DFT results

Crystal & Symmetry & Method & Average volume per atom [A^3/atom] \\
\hline
NaCuTiF₆ & P312 & MS1 & 12.4 \\